DFT results

Compound	Symmetry	Functional	Remark	Mixing enthalpy with respect to C2/m HfTi3O8 and C2/m HfZr3O8 [meV per atom]
triclinic HfZr2TiO8	P-1	PBE0	doubtful: it includes the strain energy of another functional's geometry	13.62